Simulation summary

Y2V2O7 in Fd-3m
functional: r²SCAN
density: 5.21 g/cm³
energy above competing phases: 49 meV/atom
cohesive energy: 6.65 eV/atom
states at Fermi level: 0.09 per eV per atom